Nb11Ga4(10-1) surface (P2/m) / DFT-r2SCAN (remark: on the Nb3Ga side of (10−1), with the saddle 0.45 eV below the gas) / kinetic barrier to dissociative adsorption of H2 gas with the r2SCAN meta-GGA: 0 eV
Bi2MnSe4 (C2/m) / r2SCAN+rVV10 / crystallographic density Dx: 7.07 g/cm3 / energy relative to competing phases: 1 meV atom⁻¹ / cohesion energy: 3.33 eV/atom